Computed values

orthorhombic SrCaAg4Ge2S8 (P222, orthorhombic)
functional: MS2
remark: doubtful: it includes the strain energy of another functional's geometry
energy of mixing from SrAg2GeS4 and CaAg2GeS4 in the I222 structure: 2.074 meV/atom